## CuAu-type GaInP$_2$, ε$_{biax}$ = -1.5% in the (001) plane
HSE06@PBE results
calculated smallest direct gap: 1.841 eV
observed: unstrained Ga0.5In0.5P (alloy, F-43m): band gap = 1.9 eV (298 K, direct, random alloy (disordered Ga/In))